Computed values

Within r2SCAN-D4/SMD//B3LYP-D4, Ge–Ge bond scission by aqueous HF₂⁻ in Ge(GeH₃)(SiH₃)(OH)-GeH₃ (SiGe cluster model) (3 further explicit waters, etchant at 1 mol/L, direct path with no adduct) (remark: this method missed its lab check; ωB97M-V's barriers for Ge and SiGe are far above those from measured etch rates) is found to have a Gibbs energy of activation at 25 °C taken as the largest increase from the reactants or any preceding minimum of 130.1 kJ mol⁻¹ and a log10(k_Eyring/s⁻¹) per bond at 25 °C with 1 mol/L etchant of -10.0. The etch step (*Ge)(*GeH)(*Si)SiH + H2O(g) → (*Ge)(*GeH)SiH(OH) + *SiH (H2O breaking the Si-Si back bond) on hydrogen-passivated Si₀.₅Ge₀.₅(100)-2×1 surface with a single H bonded to every dimer atom (at the Si that starts bonded to H at 1.49, Si at 2.36, Ge at 2.40 and Ge at 2.45 Å, whose 2.36 Å bond breaks, 1.22 nm² cell) was studied in HSE06-D3(BJ)//r2SCAN+rVV10 with a ωB97M-V cluster correction (remark: r2SCAN+rVV10 missed its lab check on barriers; one random arrangement of the alloy), where its E_a (from the adsorbed state) equals 1.66 eV, its ΔE‡ measured from the separated reactants equals 1.40 eV, its ΔE‡_rev equals 1.63 eV and its overall energy barrier (largest rise from any state to a later one) equals 1.66 eV. the gas-phase dissociation SiMeF2 → SiF2 + CH3 was studied in B2GP-PLYP-D3(BJ)//ωB97X-D3(BJ) (remark: not checked against measurements), where its bond dissociation energy at 0 K equals 1.79 eV. Pt at a substitutional site in Si (net spin 1 μB at charge +1 and 0 μB at charge 0) was studied in r²SCAN (remark: the spin is unsure), where its mass-weighted atomic displacement between the relaxed +1 and 0 charge states equals 2.95 amu^½ Å and its largest atom displacement on changing charge state, +1/0 equals 0.17 Å. Within ωB97M-V/SMD//B3LYP-D4 with no outer waters, [Zn(C₂H₈N₂)₂(H₂O)₂]²⁺ dissolved in water (octahedral, singlet, ligand bound by 4 amine N; ligand, in any protonation state: ethylenediamine) is found to have a HOMO eigenvalue of -9.863 eV, an energy of the lowest unoccupied molecular orbital (which may be diffuse) of 0.597 eV, a solvation free energy (continuum model) of -780.4 kJ mol⁻¹ and a total dipole moment (COM origin) of 2.47 D. Within rev-vdW-DF2, an isolated Ir adatom on the bare AlN(101̄0) surface (remark: the same calculation in r2SCAN+rVV10 missed its lab check on barriers; assumes that the spin changes freely along the path) is found to have an E_a for hopping along the fast-diffusion direction of 0.391 eV and a hopping diffusion barrier along the second easiest direction of 1.568 eV. Within r2SCAN+rVV10, the etch step *RhF + *F → RhF2(g) (the Rh is an adatom, and takes F from the terrace) on Rh(111) with its terrace covered by 4.0 F per nm² (0.99 nm² cell) (remark: not checked against measurements; r2SCAN+rVV10's magnetism here may be an artefact; the saddle may be that of another motion) is found to have an energy barrier of the back reaction from the adsorbed products of 0.71 eV. the first transition state in the aqueous cleavage of the Si-H bond of Si(SiH3)(CH3)(OH)-H (a cluster model of silicon with carbon) by water (3 further explicit waters, in pure water, associative path; at this point: Si-O forms and H transfer) was studied in ωB97M-V/SMD//B3LYP-D4, where its Si–H(leaving group) Wiberg bond index equals 0.76, its partial charge on the central Si from IAO population analysis equals 1.11 e, its IAO charge on the leaving H equals -0.29 e and its WBI(Si–O, forming) equals 0.55. WF6 adsorbed on a full inhibitor layer of (dimethylamino)trimethylsilane (bound by SiMe3(NMe2) + H* → SiC3H9* + C2H7N; 2.8 per nm²) on OH-terminated amorphous SiO₂ (4.1 OH nm⁻²) (1.45 nm² cell) was studied in r2SCAN+rVV10 (remark: not checked against measurements; one patch of a glass that a learned potential made; the slab has a lower form), where its adsorption energy for molecular (undissociated) adsorption, negative if favourable equals -0.34 eV. A Ga atom (bonded to 5 O; 3.07 Å from the defect) at interstitial H (charge +1; as a hydroxyl; nearest metals Zn at 2.4 Å, In at 2.7 Å, Zn at 2.9 Å, Ga at 3.0 Å and Zn at 3.0 Å) in melt-quenched amorphous InGaZnO₄ (quench rate 3 K/ps) was studied in r²SCAN (remark: not checked against measurements; a learned potential made the glass; includes a lasting rearrangement of the glass; without the cell's charged background, about 0.2 eV higher per unit of positive charge; with the core hole its sign may differ), where its initial-state Ga 1s core-level binding energy shift relative to the Ga average in the defect-free film equals -0.04 eV and its initial-state contribution to the Ga 1s binding energy shift, referenced to the same atom with no defect present equals -0.30 eV. the gas-phase dissociative ionization e⁻ + SnH3Me → SnH3 + CH3⁺ + 2 e⁻ was studied in CCSD(T)//ωB97X-D3(BJ) (remark: not checked against measurements), where its 0 K thermochemical threshold energy equals 12.73 eV. Within transition-state theory on PBE0-D3(BJ) with Lindemann falloff, the gas-phase reaction SiI3CH2CHCH2 → SiI2CHCHCH2 + HI (remark: the same calculation in ωB97M-V missed its lab check on main-group rates; the saddle lies below the separated products) is found to have a common logarithm of the gas-phase rate coefficient in s⁻¹ at 300 °C, N₂ pressure 100 Pa of -11.6. cyclo-CH₂CH₂CH₂CH₂CH₂CH₂CHCH adsorbed on the Al/Ir-terminated IrAl(110) surface was studied in RPBE//rev-vdW-DF2 (remark: the same calculation in rev-vdW-DF2 missed its lab check), where its E_ads (negative if bound) equals -0.38 eV and its E_form using CH₄ gas and H₂ gas as references equals 7.69 eV. gaseous RhBr3⁺ (quartet, cation of: rhodium tribromide) was studied in ωB97M-V//ωB97X-D3(BJ) (remark: a ground state's spin is unsure; the ion may have a lower form), where its electronic energy difference E(doublet) − E(quartet) equals -0.06 eV. Within B2GP-PLYP-D3(BJ)//ωB97X-D3(BJ), gaseous Re(OH)2⁺ (triplet, cation of: dihydroxorhenium) (remark: a ground state's spin is unsure) is found to have an electronic energy of the S = 2 state relative to the S = 1 state of 0.14 eV. Within PBEsol, charge-compensated Al/Si co-doped polar orthorhombic HfO₂ (Pca2_1) with Al on 12.5% and Si on 6.25% of cation sites and vacancies on 3.12% of O sites (stress-free, one quasi-random Hf26Al4Si2O62 cell, single domain, axis 1 the long one and 3 along the polarization as counted from fluorite) (remark: not checked against measurements) is found to have an effective piezoelectric coefficient d33,f of a clamped film along c of -4.55 pm/V.